Computed values

BaMo(PO4)2 (space group P-1), (1 1 0) surface plane, terminated by O over O, from the bulk band edges / HSE06 hybrid DFT / ionization potential: 6.84 eV
GaAl3N4 (space group Pm), (0 1 1) surface plane, terminated by GaAlN2 over Al2N2, from the bulk band edges / r2SCAN meta-GGA / ionization potential: 6.17 eV
CuC5N2H5I (space group P-1), (1 1 0) surface plane, terminated by I over H, from the bulk band edges / HSE06 hybrid DFT / ionization potential: 5.69 eV
CdZnS2 (space group Pmc21), (1 0 0) surface plane, terminated by CdS over ZnS, from the bulk band edges / HSE06 hybrid DFT / ionization potential: 6.43 eV
Bi6MgO8(SO4)2 (space group C2), (0 0 1) surface plane, terminated by half a layer of O over O, from the bulk band edges / HSE06 hybrid DFT / ionization potential: 7.61 eV
TiV2O4 (space group Fd-3m), (1 0 0) surface plane, terminated by half a layer of V2O4 over Ti, from the bulk band edges / r2SCAN+U / ionization potential: 4.56 eV
Ba2RuF8 (space group C2/m), (0 1 0) surface plane, terminated by 2 F over Ba2RuF4, from the bulk band edges / r2SCAN meta-GGA / ionization potential: 5.98 eV
Sr3Cr2MoO9 (space group P-3m1), (01-11) surface, ending in Sr3O3 over Cr2MoO6, from the bulk band edges / HSE06 hybrid DFT / ionization potential: 4.04 eV